Simulation summary

Compound & Symmetry & System & Functional & Remark & Result \\
\hline
m-hafnium oxide & - & Si–Cu defect pair (Si_Hf–Cu_i), charge +2, spin 1/2, about C1 symmetry & DD-PBE0 on HSE06 geometries & - & total net spin on copper atoms 0.66 electrons; total net spin on hafnium atoms -0.01 electrons; total net spin on oxygen atoms 0.35 electrons; total net spin on silicon atoms 0.00 electrons \\
one boron atom introduced into the amorphous Ti35Al15N50 structure & - & mean over cells, no tunneling & PBEsol + harmonic transition-state theory on rescaled r2SCAN geometries and vibrations & not checked against measurements; the glass itself settled at a site, which makes this unsure; the glass itself settled at a saddle, which makes this unsure; a most stable site has a host atom moved to another place, and a lower one may have been missed; a site's energy may be too low, if the glass itself settled; a cell of the glass isn't fully settled; the settled glass's own saddles weren't calculated, which makes the barrier unsure; for H in metallic glasses such barriers are mostly above the measured ones; a learned potential made the glass; may be off by several orders of magnitude & log₁₀(D/m² s⁻¹) at 25 °C -58.5; log₁₀(D/m² s⁻¹) at 100 °C -48.1; log₁₀(D/m² s⁻¹) at 400 °C -29.6 \\
Si0.5Ge0.5(100) with every Si–Ge dimer saturated by OH (on Si) and H (on Ge), adjacent dimers in a row oppositely oriented & - & N atom (in F2N; bonded to 2 F, and to Ge of the surface) of reacted NF3 (split into F2N (on Ge) and F (on Si)), coverage 0.82 per nm² & r2SCAN+rVV10 & one random arrangement of the alloy; other products may be lower & shortest N-F bond distance 1.43 Å; longest N–F bond 1.44 Å; d(N–Ge_surf) 2.00 Å; height above the topmost non-hydrogen atom of the adsorbate-free surface 0.4 Å \\
near-interface Cu_Ga plus H in an a-SiO2/a-InGaZnO4 stack & - & 2.8 Å into the amorphous InGaZnO4 from interface 1 & HISS & one site in one model; a metastable level in HSE06; involves a charge at which the stack's own anions bond to each other; not checked against measurements & Et − Ev (+2/+1), a-InGaZnO4 1.79 eV \\
Ru(0001), with a quarter layer of O in hcp hollows (2×2) & - & C atom (bonded to H and 2 C) of intact adsorbed Pt(MeCp)Me3, coverage 0.99 per nm² & r2SCAN+rVV10 & partly dissociated, with a bond stretched by over 18% & height above the topmost non-hydrogen atom of the adsorbate-free surface 2.6 Å \\
non-crystalline In–Ga–Zn oxide with [In]:[Ga]:[Zn] = 1:3:6 & - & O atom (bonded to 1 In, 1 Ga and 1 Zn; 3.24 Å from the defect) at interstitial H (charge -1; as a hydroxyl; nearest metals Zn at 2.6 Å, Zn at 2.7 Å, Zn at 2.9 Å, Ga at 3.0 Å and In at 3.2 Å) & DFT (r2SCAN) & not checked against measurements; a learned potential made the glass; it may ionize in a larger cell; metals trap two of the electrons, and in HSE06 such forms are almost never as stable as charge +1; without the cell's charged background, about 0.2 eV higher per unit of positive charge; with the core hole its sign may differ & initial-state oxygen 1s core-electron binding energy minus its mean value in the film without defects 0.11 eV; O 1s BE shift (initial state only, same atom, defective minus pristine) 0.06 eV \\
Zn0.67Mg0.33O (wurtzite), Si content 2.08% of cation sites, compensating cation vacancies 2.08% of cation sites & - & stress-free, one quasi-random Zn30Mg16SiO48 cell & r2SCAN+rVV10 & - & mean Bader charge on Zn atoms 1.28 e; mean Bader charge on Mg atoms 1.74 e; mean Bader charge on Si atoms 3.30 e; mean Bader charge on O atoms -1.45 e \\
gaseous Ir(OH)3F3 & - & - & PW6B95-D3(BJ)//ωB97X-D3(BJ) & strong spin-orbit coupling is left out & energy of the doublet relative to the quartet 31.9 kJ mol⁻¹ \\
non-crystalline In–Ga–Zn oxide with [In]:[Ga]:[Zn] = 4:1:1 & - & In atom (with a share of the trapped electrons; neighbours O at 2.12, 2.20, 2.28 and 2.36 Å; nearest metal In at 3.16 Å; 1.87 Å from the defect) at an O vacancy holding one H (charge -1; as H on metal; the missing O was bonded to 4 In; nearest metals In at 1.9 Å, In at 1.9 Å, In at 2.2 Å, In at 2.7 Å and In at 3.9 Å) & DFT (r2SCAN) & not checked against measurements; a learned potential made the glass; it may ionize in a larger cell; metals trap two of the electrons, and in HSE06 such forms are almost never as stable as charge +1; without the cell's charged background, about 0.2 eV higher per unit of positive charge; with the core hole its sign may differ & initial-state indium 1s core-electron binding energy minus its mean value in the film without defects 0.15 eV; In 1s BE shift (initial state only, same atom, defective minus pristine) -0.08 eV \\
amorphous Ga-Zn oxide (Ga:Zn = 5:1) & - & Ga atom (bonded to 5 O; 3.57 Å from the defect) at interstitial H (charge -1; as H on metal; nearest metals Ga at 1.5 Å, Zn at 2.1 Å, Ga at 2.5 Å, Ga at 2.8 Å and Ga at 2.9 Å) & DFT (r2SCAN) & such values missed their lab check; a learned potential made the glass; usually not the lowest form at this charge & NQCC C_Q for Ga-71 -17.5 MHz; asymmetry ηQ of the quadrupole coupling tensor 0.29 \\
free-standing (101) slab of polar orthorhombic (Pca21) Hf0.5Zr0.5O2 with 4 cation layers & - & polar axis c, Hf and Zr in alternate planes, bare & PBEsol on r2SCAN+rVV10 geometries & not checked against measurements; it may have no barrier to the lower form; only metastable & vacuum level (VL) offset of the +P face with respect to the −P face -0.87 eV \\
Mo (molybdenum) & Im-3m & Sb at a substitutional site (Sb_Mo) & optB86b-vdW on r2SCAN geometries & not checked against measurements & heat of solution of Sb from bulk antimony 0.69 eV \\
third transition state of the Si-O cleavage reaction in the aqueous etching of SiO2 by H3PO4 (modeled with the Si(OSiH3)(OH)2-OSiH3 cluster) & - & 1 further explicit water, etchant at 1 mol/L, associative path; at this point: Si-O breaks & ωB97M-V/SMD//B3LYP-D4 & - & Wiberg bond order between the central Si and the leaving O 0.21; central Si atomic charge (IAO) 1.91 e; IAO-derived partial atomic charge on the O being displaced -0.87 e \\
GaN (gallium nitride) & - & As–Mn defect pair (As_N–Mn_Ga), charge 0, spin 2, about C3v symmetry, nucleus: As with 3 Ga at 2.30 Å and 1 Mn at 2.31 Å, part of the defect, 2.31 Å from the atom with the most spin & DD-PBE0 on HSE06 geometries & - & eQV_zz/h at the ⁷⁵As nucleus 105 MHz; Voronoi spin population of the atom -0.170 electrons \\
gas-phase ligand-exchange reaction TaH2F3 + AlH3 → TaH3F2 + AlH2F & - & - & CCSD(T)//ωB97X-D3(BJ) & not checked against measurements & reaction enthalpy ΔHr (298 K) -27.2 kJ mol⁻¹ \\
bare bixbyite Y2O3(111) & - & etch step CH3F(g) → CH3 (on 1 O) + F (on 3 Y) (CH3F breaking its C-F bond), 1.94 nm² cell & r2SCAN+rVV10 & - & highest occupied level of the slab relative to the vacuum level before reaction -5.72 eV; lowest unoccupied level of the slab relative to the vacuum level before reaction -2.22 eV; change in outward dipole moment per cell from the initial surface to the transition state 0.35 e Å \\
Si/Ti-terminated TiSi(210) with one Si atom 0.7 Å below the surface replaced by I & - & axes b < c < a, I relaxes off the site & rev-vdW-DF2 & this method missed its lab check on pure metals & substitutional formation energy E_f (μ_I from gaseous HI minus 1/2 H2, μ_Si from bulk solid Si) -0.05 eV; segregation energy E_seg with respect to the same type of site at a depth of 5.0 Å (negative if this site is favoured) -3.65 eV \\
reactant-complex minimum on the gas-phase potential energy surface for the protolysis HfCl4 + (CH3)3CNH2 → Hf((CH3)3CNH)Cl3 + HCl & - & singlet & PBE0-D3(BJ)//ωB97X-D3(BJ) & not checked against measurements & enthalpy relative to the separated reactants at 298 K -98.8 kJ mol⁻¹ \\
periodic bulk crystal of CuCl & F-43m & etch reaction CuCl(s) + DME(g) → CuCl(DME)(g) (DME = 1,2-dimethoxyethane) & ωB97M-V//r2SCAN+rVV10 & only r2SCAN+rVV10 has a lab check's verdict & overall reaction energy, normalized per atom removed 0.87 eV \\
hydroxyl-terminated α-Al2O3(0001) (15.3 μ-OH/nm²) & - & band of the umbrella of CH3 bonded to Si (3 modes per cell) at the reacting site before the step O-SiMe3* + Al2Me6 → O-Al2Me5* + SiMe4 (earlier: SiMe3(NMe2) binds at O-H and loses NMe2 as HNMe2), 1.4 nm² cell & DFT-PBEsol & not checked against measurements; rough, from few k-points & total in-plane IR intensity per cell (both components added) 100 km/mol \\
CH3CHCHC(CH3)O adsorbed on Al/Cu-terminated η2-CuAl(001) (axes b < c < a) & - & - & detailed balance with unit sticking on rev-vdW-DF2 & this method missed its lab check on binding energies & log10 k_des (s⁻¹) at 200 °C -10.6; log10 k_des (s⁻¹) at 300 °C -5.5; log10 k_des (s⁻¹) at 400 °C -1.9 \\
a-SiO2 surface with an areal OH density of 4.1 × 10¹⁴ cm⁻² & - & reaction O-H* + O-Al(acac)2* → (O)2Al(acac)* + Hacac (later ligand exchange; following O-H* + Al(acac)3 → O-Al(acac)2* + Hacac; the grafted Al is bonded to one O of the surface), 1.45 nm² cell & r2SCAN+rVV10 & may be largely strain; one patch of a glass that a learned potential made & top of the slab's occupied states referenced to vacuum after the step once any gaseous product has left -6.77 eV; slab LUMO energy relative to vacuum after the reaction step (any gaseous product removed) -2.95 eV; μ_after − μ_before for the surface in this step (per cell, outward component, without any gaseous product) -0.32 e Å \\
InGaZnO4 in the amorphous state & - & Ga atom (bonded to 6 O; 3.54 Å from the defect) at an O vacancy with one H 2.6 Å away (charge -1; as H on metal; the missing O was bonded to 1 In, 1 Ga and 1 Zn; the metals nearest to the vacant site are In at 1.5 Å, Ga at 1.6 Å, Ga at 2.6 Å, Ga at 3.5 Å and Ga at 3.6 Å) & DFT (r2SCAN) & not checked against measurements; a learned potential made the glass; the structure isn't a minimum in HSE06; metals trap two of the electrons, and in HSE06 such forms are almost never as stable as charge +1; without the cell's charged background, about 0.2 eV higher per unit of positive charge; with the core hole its sign may differ & initial-state gallium 1s core-electron binding energy minus its mean value in the film without defects -0.45 eV; Ga 1s BE shift (initial state only, same atom, defective minus pristine) 0.00 eV \\
a single Ag adatom at a B step (with a triangular microfacet) of Rh(111) & - & - & DFT-PBEsol & the same calculation in r2SCAN+rVV10 missed its lab check on metal adatoms & adsorption energy at the base of the step, with respect to an isolated atom (negative means binding) -3.340 eV \\